An O atom (of a hydroxyl; neighbours In at 2.14 Å (which has 5 O), In at 2.27 Å (6 O), In at 2.42 Å (6 O); H at 1.015 Å; 1.02 Å from the defect) at interstitial H (charge +1; as a hydroxyl; nearest metals In at 2.5 Å, In at 2.6 Å, In at 2.7 Å, In at 2.8 Å and In at 2.9 Å) in amorphous-phase In2O3 (spectral broadening 1 eV, measured ZnO peak used as the energy calibration standard) was studied in LAK with a full core hole on r2SCAN geometries (remark: such values missed their lab check; a learned potential made the glass), where its O K-edge absorption threshold (taken at a cross-section of 0.25 Mb) equals 533.30 eV, its absorption-weighted mean photon energy ⟨E⟩ at the O K edge from 528 to 548 eV equals 539.09 eV, its 1st peak energy in O K-XANES (of 2 peaks) equals 535.1 eV and its O K-edge NEXAFS peak energy (2nd peak out of 2) equals 538.6 eV.

Within RPBE, Ti/Zn(0001) (single adatom) (remark: the same calculation in r2SCAN+rVV10 missed its lab check on metal adatoms; functionals disagree on its spin) is found to have an E_ads (vs. isolated atom, negative = bound) of -2.552 eV.

the polar Pca2₁ phase of HfO2 with 3.12 cat.% Ba and 3.12 cat.% W (zero stress, single Hf30BaWO64 SQS, homogeneous polarization switching via the tetragonal phase) was studied in r2SCAN+rVV10 (remark: this method missed its lab check; the tetragonal structure is distorted; real films switch at far lower fields), where its Ec,int from the path's maximum slope, forward direction equals 11.3 MV/cm and its intrinsic coercive field from the maximum slope of the switching path, backward equals 15.4 MV/cm.

Within DFT-r2SCAN, a Ga atom (bonded to 5 O; 3.34 Å from the defect) at interstitial H (charge -1; as H on metal; nearest metals In at 1.9 Å, In at 1.9 Å, Ga at 2.6 Å, In at 3.2 Å and Ga at 3.3 Å) in amorphous indium gallium oxide with an atomic In:Ga ratio of 2:1 (remark: such values missed their lab check; a learned potential made the glass; usually not the lowest form at this charge; includes a lasting rearrangement of the glass) is found to have a NQCC C_Q for Ga-71 of -23.5 MHz and an asymmetry ηQ of the quadrupole coupling tensor of 0.33.

A complex of Al on the Zn site and Li on the Zn site (Al_{Zn}–Li_{Zn}) in InGaZnO4 (indium gallium zinc oxide) (P2/m) (Ga and Zn ordered in rows, charge +1, spin 1/2, about C1 symmetry, nucleus: In with 6 O at 2.15 to 2.26 Å, 3.12 Å from the atom with the most spin) was studied in DFT-HSE06 (remark: the isotropic part lacks core polarization), where its isotropic part of the ¹¹⁵In hyperfine interaction equals -15.8 MHz and its ¹¹⁵In anisotropic HF coupling A_aniso (A∥ = A_iso + 2A_aniso) equals -0.53 MHz.

zb-AlN:Mg,Mo with Mg on 37.5% and Mo on 12.5% of cation sites (σ = 0, single SQS configuration, Al24Mg18Mo6N48) was studied in r2SCAN+rVV10 (remark: not checked against measurements; an electronic state is unsure; a structure has almost no gap, so the k-mesh may be too coarse), where its total energy relative to the wurtzite structure equals 6.7 meV per formula unit.

cubic BN (F-43m) with O on 1.56% of the N sites (1.3×10²¹ cm⁻³) (periodic array of neutral dopants, at the undoped r2SCAN lattice, no spin-orbit coupling) was studied in LAK on r2SCAN geometries (remark: not checked against measurements), where its unfolded spectral weight at the Fermi level equals 61 %, its O character of the band at the Fermi surface equals 7.0 % and its fraction of the band on the replaced host atom prior to doping, at the Fermi surface equals 0.6 %.

Within DFT-HSE06, interstitial H atom in the vicinity of the a-Al2O3/a-SiO2 interface (depth of 3.0 Å in amorphous Al2O3 from interface 1, 1 O neighbor(s) in charge state +1, 2 Al neighbor(s) in charge state -1) (remark: one site in one model; shallow levels aren't counted; its depth differs with its charge) is found to have a stable charge state at the a-Al2O3 VBM of 1 e and a most stable charge state when EF lies at the CBM of a-Al2O3 of -1 e.

Within r2SCAN on r2SCAN+rVV10 geometries, a surface Ta atom (bonded to H and 3 N, and to O of the adsorbate; level with the adsorbate-free surface's top heavy atom; one of 2 alike) beside reacted MeOH (split into CH3O (on Ta) and H (on Ta)) on bare θ-TaN(0001), ending in Ta (surface coverage 1.12 nm⁻²) (remark: the surface is metastable, as it has a lower form; other products may be lower) is found to have a Bader charge on Ta in the ground state of 1.12 e and a Bader charge on Ta in the core-hole state, including the charge of the hole of 0.55 e.

the aqueous cleavage of the Si-H bond of Si(SiH3)3-H (a cluster model of silicon) by HF (4 further explicit waters, etchant at 1 mol/L, an alternative to the lowest path found, direct path with no adduct) was studied in PBE0-D3(BJ)/SMD//B3LYP-D4 (remark: this method missed its lab check), where its ΔG‡ at 25 °C (maximum rise in G from the reactants or any prior minimum) equals 97.9 kJ mol⁻¹.

An O atom (in CHMnO2; bonded to C and Mn) of the adsorbed product of the step O-Mn(EtCp)* + HCOOH → O-Mn(O2CH)* + EtCpH (earlier: Mn(EtCp)2 binds at O-H and loses EtCp as EtCpH) on (101) surface of α-cristobalite SiO2 with a single-silanol density of 4.9 nm⁻² (surface coverage 0.61 nm⁻²) was studied in r2SCAN on r2SCAN+rVV10 geometries (remark: the product may have lower forms), where its Bader charge on O in the ground state equals -1.28 e, its Bader charge on O in the core-hole state, including the charge of the hole equals -0.73 e and its extra electrons in the adsorbate's Bader volumes with the core hole relative to the ground state (overestimate of charge transfer) equals 0.17.

the first transition state in the aqueous cleavage of the Si-Ge bond of SiH2-Ge on an edge of a ten-atom cage cut from silicon and capped with H, as on a (100) face, with Si elsewhere (a cluster model of SiGe) by water (3 further explicit waters, in pure water, direct path with no adduct; at this point: Si-O forms, Si-Ge breaks and 2 H transfers) was studied in ωB97M-V/SMD//B3LYP-D4, where its Wiberg bond order between the central Si and the leaving Ge equals 0.32, its charge of the central Si in Knizia's intrinsic atomic orbital scheme equals 0.75 e, its IAO atomic charge on the departing Ge atom equals -0.40 e and its forming-bond Si–O Wiberg index equals 0.57.

S-covered Cu(100) at a coverage of 3.9 S atoms/nm², starting from the clean surface (surface area of 1.01 nm² per cell) was studied in r2SCAN+rVV10, where its q_S from Bader charge analysis, averaged over added S with 4 Cu in the first coordination shell equals -0.68 e and its average S–Cu bond length of added S bonded to 4 Cu equals 2.252 Å.

gaseous [InBr3]2 (name: indium tribromide dimer) was studied in binary-encounter-Bethe (BEB) theory on G0W0 levels//ωB97X-D3(BJ) (remark: not checked against measurements), where its total ionisation cross section σ_ion for 100 eV electrons equals 30.0 Å², its total ionisation cross section σ_ion for 200 eV electrons equals 23.2 Å², its total ionisation cross section σ_ion for 500 eV electrons equals 13.5 Å² and its total ionisation cross section σ_ion for 1000 eV electrons equals 8.18 Å².

A complex of Ga on the Al site and La on the Al site (Ga_{Al}–La_{Al}) in alpha-aluminum(III) oxide (R-3c) (charge +2, spin 1, about C1 symmetry, nucleus: Al with 6 O at 1.78 to 2.24 Å, 6.63 Å from the atom with the most spin) was studied in PBEsol on HSE06 geometries, where its aluminum-27 nuclear quadrupole coupling eQV_zz/h equals -7.57 MHz and its integrated spin magnetization in the atom's Voronoi volume equals -0.002 electrons.

A complex of Al on the Hf site and H in an interstitial position (Al_{Hf}–H_{i}) in ordered Hf0.5Zr0.5O2 (Pc) (polar orthorhombic phase, Hf and Zr in alternate (001) planes, charge -1, spin 1/2, about C1 symmetry, nucleus: Hf with 7 O at 2.06 to 2.34 Å, 3.28 Å from the atom with the most spin) was studied in r2SCAN on HSE06 geometries (remark: this charge is never the stable one), where its integrated spin magnetization in the atom's Voronoi volume equals 0.078 electrons.